amorphous multicomponent oxide with In, Ga and Zn cations in a mole ratio of 4:1:1, hydroxyl's O at interstitial H (charge -1; with two electrons trapped on metals) by DFT-r2SCAN (remark: such values missed their lab check; a learned potential made the glass; some sites may ionize in a larger cell; some sites aren't minima in HSE06; most sites include a lasting rearrangement of the glass; most sites are probably less stable than at charge +1) -> size of the quadrupole coupling C_Q of ¹⁷O, mean over the 7 sites where it's bonded to 3 In 5.47 MHz
a-InGaZnO₄ cooled at a rate of 3 × 10¹² K/s, O atom (of those within 4 Å) whose 1s level changes most at an O vacancy holding one H (charge +1) by DFT-r2SCAN (remark: such values missed their lab check; a learned potential made the glass; some sites include a lasting rearrangement of the glass) -> average absolute ¹⁷O quadrupole coupling constant C_Q for 24 sites 3.72 MHz, smallest absolute ¹⁷O NQCC (C_Q) of 24 oxygen sites 1.83 MHz, maximum magnitude of the ¹⁷O quadrupolar coupling constant C_Q over 24 sites 6.28 MHz, 1σ width of the distribution of oxygen-17 quadrupolar coupling (C_Q) magnitudes over 24 sites 1.19 MHz, 4-site mean of the magnitude of C_Q = eQV_zz/h for O-17 bound to 1 In and 2 Ga 4.80 MHz
amorphous multicomponent oxide with In, Ga and Zn cations in a mole ratio of 3:2:1, hydroxyl's O at interstitial H (charge -1; with two electrons trapped on metals) by LAK on r2SCAN geometries (remark: such values missed their lab check; a learned potential made the glass; most sites may ionize in a larger cell; some sites aren't minima in HSE06; some sites include a lasting rearrangement of the glass; most sites are probably less stable than at charge +1) -> size of the quadrupole coupling C_Q of ¹⁷O, mean over the 3 sites where it's bonded to 3 In 5.78 MHz, 6-site mean of the magnitude of C_Q = eQV_zz/h for O-17 bound to 1 In and 1 Ga 6.17 MHz, size of the quadrupole coupling C_Q of ¹⁷O, mean over the 3 sites where it's bonded to 1 In, 1 Ga and 1 Zn 5.71 MHz
amorphous multicomponent oxide with In, Ga and Zn cations in a mole ratio of 2:1:2, hydroxyl's O at interstitial H (charge -1; with two electrons trapped on metals) by LAK on r2SCAN geometries (remark: such values missed their lab check; a learned potential made the glass; most sites may ionize in a larger cell; some sites aren't minima in HSE06; most sites include a lasting rearrangement of the glass; most sites are probably less stable than at charge +1) -> 7-site mean of the magnitude of C_Q = eQV_zz/h for O-17 bound to 2 In and 1 Zn 5.23 MHz, 6-site mean of the magnitude of C_Q = eQV_zz/h for O-17 bound to 1 In and 2 Zn 6.15 MHz
amorphous indium gallium oxide with an atomic In:Ga ratio of 1:1, O atom (of those within 4 Å) whose 1s level changes most at an O vacancy holding one H (charge -1; with two electrons trapped on metals) by HSE06 on r2SCAN geometries (remark: such values missed their lab check; a learned potential made the glass; some sites may ionize in a larger cell; some sites aren't minima in HSE06; some sites include a lasting rearrangement of the glass; most sites are probably less stable than at charge +1) -> average absolute ¹⁷O quadrupole coupling constant C_Q for 33 sites 4.02 MHz, smallest absolute ¹⁷O NQCC (C_Q) of 33 oxygen sites 1.66 MHz, maximum magnitude of the ¹⁷O quadrupolar coupling constant C_Q over 33 sites 6.04 MHz, 1σ width of the distribution of oxygen-17 quadrupolar coupling (C_Q) magnitudes over 33 sites 1.29 MHz, 10-site mean of the magnitude of C_Q = eQV_zz/h for O-17 bound to 2 In and 1 Ga 4.61 MHz, size of the quadrupole coupling C_Q of ¹⁷O, mean over the 4 sites where it's bonded to 3 In 4.28 MHz
amorphous In-Zn oxide (In:Zn = 5:1), O atom (of those within 4 Å) whose 1s level changes most at an O vacancy (charge +2) by DFT-r2SCAN (remark: such values missed their lab check; a learned potential made the glass; some sites aren't minima in HSE06; some sites include a lasting rearrangement of the glass) -> 8-site mean of the magnitude of C_Q = eQV_zz/h for O-17 bound to 3 In and 1 Zn 2.54 MHz, size of the quadrupole coupling C_Q of ¹⁷O, mean over the 13 sites where it's bonded to 4 In 2.64 MHz
amorphous multicomponent oxide with In, Ga and Zn cations in a mole ratio of 1:2:1, hydroxyl's O at interstitial H (charge -1; with two electrons trapped on metals) by DFT-r2SCAN (remark: such values missed their lab check; a learned potential made the glass; some sites may ionize in a larger cell; most sites include a lasting rearrangement of the glass; most sites are probably less stable than at charge +1) -> 5-site mean of the magnitude of C_Q = eQV_zz/h for O-17 bound to 2 In and 1 Ga 5.30 MHz
amorphous multicomponent oxide with In, Ga and Zn cations in a mole ratio of 5:1:6, O atom (of those within 4 Å) whose 1s level changes most at an O vacancy (charge 0) by HSE06 on r2SCAN geometries (remark: such values missed their lab check; a learned potential made the glass; some sites may ionize in a larger cell; some sites include a lasting rearrangement of the glass) -> 5-site mean of the magnitude of C_Q = eQV_zz/h for O-17 bound to 1 In and 3 Zn 2.80 MHz
amorphous multicomponent oxide with In, Ga and Zn cations in a mole ratio of 1:1:2, O atom (of those within 4 Å) whose 1s level changes most at an O vacancy (charge 0) by DFT-r2SCAN (remark: such values missed their lab check; a learned potential made the glass; some sites may ionize in a larger cell; some sites aren't minima in HSE06; some sites include a lasting rearrangement of the glass) -> average absolute ¹⁷O quadrupole coupling constant C_Q for 32 sites 3.18 MHz, smallest absolute ¹⁷O NQCC (C_Q) of 32 oxygen sites 0.90 MHz, maximum magnitude of the ¹⁷O quadrupolar coupling constant C_Q over 32 sites 5.65 MHz, 1σ width of the distribution of oxygen-17 quadrupolar coupling (C_Q) magnitudes over 32 sites 1.30 MHz, 4-site mean of the magnitude of C_Q = eQV_zz/h for O-17 bound to 2 Ga and 1 Zn 4.98 MHz, 3-site mean of the magnitude of C_Q = eQV_zz/h for O-17 bound to 1 Ga and 3 Zn 2.33 MHz
amorphous In-Ga-Zn oxide (In:Ga:Zn = 1:4:1), O atom (of those within 4 Å) whose 1s level changes most at an O vacancy holding one H (charge -1; with two electrons trapped on metals) by DFT-r2SCAN (remark: such values missed their lab check; a learned potential made the glass; some sites may ionize in a larger cell; some sites include a lasting rearrangement of the glass; most sites are probably less stable than at charge +1) -> average absolute ¹⁷O quadrupole coupling constant C_Q for 26 sites 4.50 MHz, smallest absolute ¹⁷O NQCC (C_Q) of 26 oxygen sites 1.82 MHz, maximum magnitude of the ¹⁷O quadrupolar coupling constant C_Q over 26 sites 7.50 MHz, 1σ width of the distribution of oxygen-17 quadrupolar coupling (C_Q) magnitudes over 26 sites 1.45 MHz, 5-site mean of the magnitude of C_Q = eQV_zz/h for O-17 bound to 2 Ga and 1 Zn 4.97 MHz, size of the quadrupole coupling C_Q of ¹⁷O, mean over the 4 sites where it's bonded to 3 Ga 5.54 MHz
amorphous In-Ga-Zn oxide (In:Ga:Zn = 2:1:1), O atom (of those within 4 Å) whose 1s level changes most at an O vacancy (charge 0) by LAK on r2SCAN geometries (remark: such values missed their lab check; a learned potential made the glass; some sites may ionize in a larger cell; some sites include a lasting rearrangement of the glass) -> average absolute ¹⁷O quadrupole coupling constant C_Q for 33 sites 3.01 MHz, smallest absolute ¹⁷O NQCC (C_Q) of 33 oxygen sites 1.63 MHz, maximum magnitude of the ¹⁷O quadrupolar coupling constant C_Q over 33 sites 5.51 MHz, 1σ width of the distribution of oxygen-17 quadrupolar coupling (C_Q) magnitudes over 33 sites 1.09 MHz, size of the quadrupole coupling C_Q of ¹⁷O, mean over the 6 sites where it's bonded to 2 In, 1 Ga and 1 Zn 2.74 MHz
amorphous gallium zinc oxide with an atomic Ga:Zn ratio of 1:1, O atom (of those within 4 Å) whose 1s level changes most at interstitial H (charge -1) by HSE06 on r2SCAN geometries (remark: such values missed their lab check; a learned potential made the glass; some sites aren't minima in HSE06; some sites include a lasting rearrangement of the glass; most sites probably have a lower form) -> average absolute ¹⁷O quadrupole coupling constant C_Q for 34 sites 4.04 MHz, smallest absolute ¹⁷O NQCC (C_Q) of 34 oxygen sites 1.79 MHz, maximum magnitude of the ¹⁷O quadrupolar coupling constant C_Q over 34 sites 5.84 MHz, 1σ width of the distribution of oxygen-17 quadrupolar coupling (C_Q) magnitudes over 34 sites 1.10 MHz, 9-site mean of the magnitude of C_Q = eQV_zz/h for O-17 bound to 2 Ga and 1 Zn 4.94 MHz, 6-site mean of the magnitude of C_Q = eQV_zz/h for O-17 bound to 2 Ga and 2 Zn 3.15 MHz